{"formula": "Au4Ag5In", "case": "(100) film, about 7 Å thick (on the ordered crystal's own axes), with Li for the outermost Ag", "xc": "r²SCAN", "remark": "doubtful", "work function Φ [eV]": 3.61}
{"formula": "HfTaC2", "sg": "P4/nmm", "case": "(001) surface, 9.0 Å film", "xc": "optB88-vdW", "work function Φ [eV]": 3.60}
{"formula": "TiNi5", "sg": "Cmmm", "case": "(010)-oriented surface, 5.3 Å slab", "xc": "LDA", "work function Φ [eV]": 4.42}
{"formula": "ordered Ta0.5Nb0.5W0.5Mo0.5", "sg": "P4mm", "case": "(110)-oriented surface, 11.3 Å slab", "xc": "r2SCAN+SOC", "work function Φ [eV]": 4.65}